When CuEr3SiS7 (P63) is calculated with r2SCAN, the Bader volume averaged over Er sites is 14.8 Å^3, the Bader volume averaged over Cu sites is 12.5 Å^3, the Bader volume averaged over Si sites is 5.3 Å^3 and the Bader volume averaged over S sites is 24.7 Å^3.

We ran r2SCAN on Mo2YTlO8 (P-3m1) and found that its Bader volume averaged over Tl sites is 29.4 Å^3, its Bader volume averaged over Y sites is 12.7 Å^3, its Bader volume averaged over Mo sites is 11.5 Å^3 and its Bader volume averaged over O sites is 19.4 Å^3.

We ran r2SCAN on Ir2ThSi2 (P4/nmm) and found that its Bader volume averaged over Th sites is 20.1 Å^3, its Bader volume averaged over Ir sites is 22.2 Å^3 and its Bader volume averaged over Si sites is 11.1 Å^3.

When Ca5Pd6In (Immm) is calculated with r2SCAN, the Bader volume averaged over Ca sites is 13.3 Å^3, the Bader volume averaged over Pd sites is 27.2 Å^3 and the Bader volume averaged over In sites is 19.0 Å^3.

We ran r2SCAN on CaAg2Au4Al (R-3m) and found that its Bader volume averaged over Ca sites is 12.1 Å^3, its Bader volume averaged over Ag sites is 17.4 Å^3, its Bader volume averaged over Au sites is 23.2 Å^3 and its Bader volume averaged over Al sites is 7.5 Å^3.

We ran r²SCAN+U on CrInF4 (C2/c) and found that its Bader volume averaged over In sites is 25.1 Å^3, its Bader volume averaged over Cr sites is 7.5 Å^3 and its Bader volume averaged over F sites is 13.3 Å^3.

When Sn2Co2La (C2/m) is calculated with r2SCAN, the Bader volume averaged over La sites is 22.8 Å^3, the Bader volume averaged over Co sites is 16.9 Å^3 and the Bader volume averaged over Sn sites is 24.4 Å^3.

We ran r2SCAN on PdSnB2O6 (P-1) and found that its Bader volume averaged over Pd sites is 15.4 Å^3, its Bader volume averaged over Sn sites is 9.8 Å^3, its Bader volume averaged over B sites is 1.5 Å^3 and its Bader volume averaged over O sites is 12.8 Å^3.

When LaSn2Ge (P4/mmm) is calculated with r2SCAN, the Bader volume averaged over La sites is 22.2 Å^3, the Bader volume averaged over Sn sites is 27.6 Å^3 and the Bader volume averaged over Ge sites is 25.6 Å^3.

We ran r²SCAN+rVV10 on CuKCs2Cl6 (Fm-3m) and found that its Bader volume averaged over Cs sites is 38.4 Å^3, its Bader volume averaged over K sites is 18.8 Å^3, its Bader volume averaged over Cu sites is 9.2 Å^3 and its Bader volume averaged over Cl sites is 31.3 Å^3.

When AuAgTe2Se2 (P2/c) is calculated with r²SCAN+rVV10, the Bader volume averaged over Ag sites is 21.1 Å^3, the Bader volume averaged over Au sites is 22.7 Å^3, the Bader volume averaged over Te sites is 29.2 Å^3 and the Bader volume averaged over Se sites is 26.3 Å^3.

We ran r2SCAN on SnTi3H (Pm-3m) and found that its Bader volume averaged over Ti sites is 12.7 Å^3, its Bader volume averaged over Sn sites is 28.2 Å^3 and its Bader volume averaged over H sites is 6.0 Å^3.